{"compound": "Ti(0001)–MnP-structured NiSi(011) interface", "method": "r2SCAN+rVV10", "spacing [Å]": 1.46}
{"compound": "orthorhombic FeSi2(010)/monoclinic Y2SiO5(11-1) interface", "method": "r2SCAN+rVV10 with HSE06 band edges", "valence offset (film less substrate) [eV]": 4.12, "conduction offset (film less substrate) [eV]": -0.81}
{"compound": "Ta3Au deposited on Si(110)", "method": "r2SCAN with HSE06 band edges", "remark": "this method failed its lab check", "electron barrier [eV]": 0.36, "hole barrier [eV]": 0.76}
{"compound": "hexagonal Cd(10-10) grown on tetragonal Cu2CdGeSe4(001)", "method": "r2SCAN+rVV10", "remark": "this method failed a lab check: work of separation", "work of separation [J/m²]": 0.74}